Calculated properties

r2SCAN+rVV10 predicts that the band of the bend of CH bonded to two C and Ru (mixed with the C-C stretch of CH bonded to two C and Ru; wag of CH2 bonded to two C; the highest in wavenumber of 8 such; 2 modes per cell) at the reacting site after the step Ru(chd)(CO)3 → Ru(chd)(CO)2* + CO (chd = 1,3-cyclohexadiene) on hydroxylated (101) face of α-cristobalite SiO2 with 4.9 OH nm⁻² present as single silanols (lateral cell size 1.6 nm²) (remark: not checked against measurements; the product may have lower forms) has a surface-normal component of the infrared intensity per cell of 3.1 km/mol.

rev-vdW-DF2 gives the band of the C-C stretch of CH3 bonded to C (mixed with the rock of CH3 bonded to C; the higher in wavenumber of 2 such; 3 modes per cell) at the reacting site after the step Si-H* + Hf(NEtMe)4 → Si-Hf(NEtMe)3* + HNEtMe on Si(111), with one H on each top Si atom (1.2 nm² cell) (remark: not checked against measurements; the product may have lower forms) a surface-normal component of the infrared intensity per cell of 0.6 km/mol.